{"compound": "Ni substituting for Al at the Σ3 (112)[1-10] symmetric tilt grain boundary in L1_2 Al3Sc", "system": "solute concentration at the boundary of 1 atom/1.64 nm²", "method": "RPBE", "remark": "not checked against measurements", "segregation energy from a substitutional site in bulk Al3Sc (negative if bound) (most stable site) [eV]": -0.12}
{"compound": "Mn substituting for Al at the coincidence interface of Al3Sc(111) with N-terminated WC-type TaN(0001)", "system": "one solute atom per 0.87 nm², matched at 1:4 surface cells, rotated by 0°, TaN strained by -1.6% and -1.6%", "method": "r²SCAN", "remark": "not checked against measurements; an idealized interface, with no sites tried inside the TaN", "segregation energy from a substitutional site in bulk Al3Sc (negative if bound) (most stable site) [eV]": -0.16}